First-principles data

| crystal | symmetry | case | theory | remark | result | measured |
|---|---|---|---|---|---|---|
| AlGeO3 | P-31m, trigonal | - | HSE06 with spin-orbit coupling where it matters, at 300 K | - | electron density-of-states effective mass (HSE06) 0.43 m0 | - |
| YBi2Cu2O4Se2 | I4/mmm | - | r²SCAN+rVV10 | - | formation energy from the elements -1.6 eV atom⁻¹ | - |
| Sc3AlO6 | R-3 | - | r²SCAN+rVV10 | - | calculated density 3.92 g/cc; formation energy with respect to competing phases -1 meV atom⁻¹; cohesive energy E_c 7.13 eV atom⁻¹ | - |
| GaCdAgTe3 | I-42d, tetragonal | - | r²SCAN+rVV10 | - | calculated density 5.88 g/cc; formation energy with respect to competing phases 9 meV atom⁻¹; cohesive energy E_c 2.85 eV atom⁻¹ | - |
| InNa | Fd-3m, cubic | - | r2SCAN meta-GGA | - | calculated density 4.66 g/cc; formation energy with respect to competing phases -6 meV atom⁻¹; cohesive energy E_c 1.99 eV atom⁻¹; total DOS at the Fermi energy 0.14 per eV per atom | density = 4.7 g/cm³ (B32) |
| In7CoAs8S32 | I-4, tetragonal | - | r²SCAN+rVV10 | - | calculated density 3.45 g/cc; formation energy with respect to competing phases 107 meV atom⁻¹; cohesive energy E_c 3.33 eV atom⁻¹ | - |
| TiPt7Na16H16F64 | C2/m, monoclinic | - | r2SCAN meta-GGA | - | V/N 11 A^3/atom | - |
| Mo3Al2C | P4132 | (221) surface | r²SCAN+rVV10 | - | γ_surf 2.5 J/m^2 | - |
| ScPd5Sb | P4/mmm | (001) surface | r2SCAN meta-GGA | - | γ_surf 1.2 J/m^2 | - |
| ordered MgSe0.875S0.125 | F-43m, cubic | - | r2SCAN meta-GGA | - | shear modulus of elasticity 18 GPa; Young's modulus 49 GPa | - |
| ZnPd3 | I4/mmm, tetragonal | (111) face | r2SCAN meta-GGA | - | γ_surf 1.6 J/m^2 | - |
| ZnHg2Te3 | Cc, monoclinic | H_i | r²SCAN+rVV10 | - | binding energy for single-H insertion -1.61 eV; change in cell volume induced by one extra hydrogen atom 24.2 Å^3; change in total magnetic moment of the cell on adding one H atom 0.00 μ_B | - |
| ReTa | Cmmm, orthorhombic | - | r2SCAN meta-GGA | - | shear modulus of elasticity 134 GPa; Young's modulus 350 GPa | - |
| Zn2SrN2 | P-3m1, trigonal | - | HSE06 with spin-orbit coupling where it matters, at 300 K | - | hole density-of-states effective mass (HSE06) 1.30 m0 | - |
| ThGeTe | I4/mmm, tetragonal | - | r²SCAN+rVV10 | - | calculated density 8.84 g/cc; formation energy with respect to competing phases 9 meV atom⁻¹; cohesive energy E_c 5.46 eV atom⁻¹; total DOS at the Fermi energy 0.20 per eV per atom | ThGeTe (tetragonal): density = 8.97 g/cm³ (powder, X-ray density) |
| AlY2Te | R-3m, rhombohedral | - | r2SCAN meta-GGA | - | formation energy from the elements -0.9 eV atom⁻¹ | - |
| Ba2Ti11O24 | P-1 | (011) surface | r2SCAN meta-GGA | - | ionization potential (IP) 6.6 eV | - |
| TaRu2Ge | I4/mmm, tetragonal | - | r²SCAN+rVV10 | the magnetic order is undecided | magnetic moment 0.2 Bohr magnetons per atom | - |
| Rh4Mn | I4/m, tetragonal | - | r2SCAN meta-GGA | - | lowest E_f (antisite pair) 0.22 eV | - |
| B20 AlPd | - | - | RPA on RPBE's orbitals, for r²SCAN's lowest face | - | surface energy in the random phase approximation 1.74 J/m^2 | - |
| NaGeSbTe3 | P3m1, trigonal | - | r²SCAN+rVV10 | - | V/N 30 A^3/atom | - |
| Al8PdSc2 | P4/mmm, tetragonal | (001) face | r2SCAN meta-GGA | - | γ_surf 1.4 J/m^2 | - |
| CdBa2O3 | C2/c, monoclinic | - | r2SCAN meta-GGA | - | computed electronic band gap 2.6 eV | - |
| tetragonal Ruddlesden-Popper Hf2Sr3O7 | - | - | r2SCAN meta-GGA | - | formation energy from the elements -3.5 eV atom⁻¹ | - |